Computed values

According to hybrid DFT (HSE06), Cs2RbCu2Br6 [C2/m] has a maximum absolute local magnetic moment on Cu (atomic-sphere integration) of 0.29 μ_B. According to DFT (r2SCAN), 193Ir Mössbauer spectroscopy of SrIrSb [Pnma] has a δ(Ir) relative to metallic Ir of -0.20 mm/s. According to DFT (r2SCAN), dicalcium silicate [P21/m] has a conduction-band density-of-states effective mass of 0.57 m₀, a conduction band effective density of states Nc at room temperature of 1.1e+19 per cm³, an energy separation to the next conduction band of 1.16 eV, a hole effective mass mh* of 2.9 m₀, a mh* (DOS) of 6.0 m₀ and an effective density of states in the valence band at room temperature of 3.7e+20 per cm³. According to DFT (r2SCAN), VRhAl2 [P4/mmm] has a width of the photon-energy range with hyperbolic dispersion of 0.00 eV and an average interband ε₂ between 800 and 2500 nm of 22.